formula, system, theory, remark, packing density with the lowest energy per molecule (out of 2.29 and 4.58) [molecules/nm²]
clean monoclinic HfO2(-111), "ordered monolayer of the thiol C2H6S (R-SH → RS* + H*, R = ethyl, H* on a surface anion)", rev-vdW-DF2, "this kind of calculation missed its lab check; at one density or more, protons moved, so the layer isn't quite the equation's product", 2.29